| compound | space group | system | method | result |
|---|---|---|---|---|
| Nb2WCN2 | P3m1 | -0.8% uniaxial strain along [0001] | SevenNet-0 (machine-learned potential) | strain energy Es 0.989 meV/atom; longitudinal stress in uniaxial tension (+) or compression (−) -3.557 GPa |
| Cd₅Se₂Te₃ | No. 160 | +2.25% shear strain between [1-100] and [11-20] | PET-OMAD-S (machine-learned potential) | strain energy Es 0.752 meV/atom; shear stress component 0.351 GPa |
| CuTaS₃ | No. 62 | +1.5% biaxial strain in the (001) plane | DFT (PBEsol) | strain energy Es 2.971 meV/atom; mean in-plane normal stress in the tension-positive convention 1.739 GPa |
| AgCu₅Sn₂ | No. 6 | +2% biaxial strain in the (010) plane, other dimensions held | DFT (PBEsol) | strain energy Es 7.893 meV/atom; mean in-plane normal stress in the tension-positive convention 4.378 GPa |
| VPtTe₄ | No. 10 | +1.2% biaxial strain in the (001) plane | MACE-MPA-0 (machine-learned potential) | strain energy Es 1.229 meV/atom; mean in-plane normal stress in the tension-positive convention 0.584 GPa |
| Cd₃Zn₂S₅ | No. 160 | -1% uniaxial strain along [11-20] | PET-OMat-S (machine-learned potential) | strain energy Es 0.444 meV/atom; longitudinal stress in uniaxial tension (+) or compression (−) -0.602 GPa |
| hexagonal zinc selenide | - | +1% biaxial strain in the (0001) plane | Stillinger-Weber (force field) | strain energy Es 1.594 meV/atom; mean in-plane normal stress in the tension-positive convention 1.140 GPa |
| zinc-blende CuCl | F-43m | +1.5% uniaxial strain along [110] | GFN1-xTB (tight binding) | strain energy Es 0.552 meV/atom; longitudinal stress in uniaxial tension (+) or compression (−) 0.576 GPa |